Simulation summary

compound & symmetry & system & method & remark & result \\
\hline
ScSb2S4I & P4/mmm & - & r2SCAN+rVV10 & - & density of states within about 0.2 eV of the Fermi energy 0.209 states/eV per atom \\
rock-salt TaC & - & - & PBEsol & - & density of states within about 0.2 eV of the Fermi energy 0.313 states/eV per atom; average vF 9.623 10⁵ m/s \\
Ru3Mo & P6_3/mmc & - & r2SCAN & - & density of states within about 0.2 eV of the Fermi energy 0.900 states/eV per atom \\
Co6WTa & P4/mmm & +1.6% biaxial strain parallel to (001), zero out-of-plane strain & PBEsol & - & density of states within about 0.2 eV of the Fermi energy 0.998 states/eV per atom; total energy per atom referenced to zero strain 11.23 meV/atom; half-trace of the in-plane stress tensor (compression negative) 9.688 GPa \\
ordered InTe0.5Se0.5 & P4/mmm & 6 GPa & PBEsol & doubtful: the k-mesh, or the interpolation on it, may be too coarse & density of states within about 0.2 eV of the Fermi energy 0.476 states/eV per atom; average vF 7.458 10⁵ m/s \\
bcc Ag & - & - & LAK & - & density of states within about 0.2 eV of the Fermi energy 0.271 states/eV per atom; average vF 14.82 10⁵ m/s \\
Ag3ScC & Pm-3m & - & LDA & - & density of states within about 0.2 eV of the Fermi energy 0.827 states/eV per atom; Hill shear modulus 39.48 GPa; E_VRH 108.3 GPa; c11 226.4 GPa; c12 98.56 GPa; c44 28.29 GPa \\
NbVCSi & R3m & - & optB88-vdW & - & density of states within about 0.2 eV of the Fermi energy 0.910 states/eV per atom; average vF 3.417 10⁵ m/s \\